Calculated properties

InGaZnO4 quenched into the amorphous state at 270 K ps⁻¹, Ga atom (neighbours O at 1.83, 1.86, 1.88 and 1.95 Å; nearest metal Ga at 2.96 Å; 2.15 Å from the defect) at an O vacancy (charge +2; the missing O was bonded to 1 In, 2 Ga and 1 Zn; nearest metals Ga at 2.1 Å, In at 2.2 Å, Ga at 2.3 Å, Zn at 2.4 Å and Ga at 3.6 Å) by HSE06 ΔSCF on r2SCAN geometries (remark: not checked against measurements; a learned potential made the glass; without the cell's charged background, about 0.2 eV higher per unit of positive charge) → XPS chemical shift ΔE_b of the Ga 2p level relative to its mean in the defect-free film 1.01 eV